Calculated properties

Task: estimate the HSE06 result for BaBe2As2 (space group I4/mcm).
Answer: theoretical bandgap 1.52 eV

Q: What does r2SCAN give for Dion–Jacobson RbPrTa2O7 (space group P4/mmm) (remark: 4f levels left out)?
A: The theoretical bandgap is 2.67 eV.

Q: What does G0W0@r2SCAN give for MgBe(SO4)2 (space group P-4)?
A: The minimum direct G0W0 band gap (r2SCAN starting point) is 10.06 eV and the E_g,dir − E_g (G0W0 on r2SCAN) is 0.03 eV.

Task: estimate the r2SCAN result for ordered Cs0.5Li0.5TlF3 (space group F-43m).
Answer: heat of formation -2.45 eV per atom